Calculated properties

We ran DFT (PBE) on the zinc-blende CdS (110) surface [#216] (10.5 Å slab) and found that its surface energy σ is 0.35 J/m^2. When Fe2CoNi [#123] is calculated with EAM (force field), the average volume per atom is 11.4 Å^3/atom. When the Rb2Pd3Se4 (010) surface [#70] (8.3 Å slab) is calculated with DFT (PBEsol), the workfunction is 4.41 eV. When the (100) surface of alpha-CdSO4 [Pmn21] (13.2 Å film) is calculated with PW91, the calculated bandgap energy is 2.79 eV. We ran SCAN on the wurtzite BeO (11-20) surface (10.8 Å slab) and found that its ionisation energy is 7.74 eV. We ran DFT-LDA on a sheet of SnO [#31] (1-layer slab) and found that its ionisation energy is 5.66 eV. As measured, SnO (P4/nmm) has an ionisation energy of 4.65 eV (film, p-type, measured in air, photoelectron spectroscopy in air). We ran DFT (PBE) on a neutral boron vacancy in BC2N [#25] (32-atom cell, chemical potentials of the pure elements) (remark: doubtful: it includes the strain energy of another functional's geometry) and found that its E_form is 5.60 eV. We ran PET-OMat-S (machine-learned potential) on InGa3Al4 [#6] and found that its frequency of the highest optical mode at Γ in the computed cell is 252.1 1/cm.